| Crystal | Space group | Method | Bulk modulus K [GPa] |
|---|---|---|---|
| Cu-Au-Ag compound Cu<sub>2</sub>AuAg | #25 | SevenNet-0 (machine-learned potential) | 117 |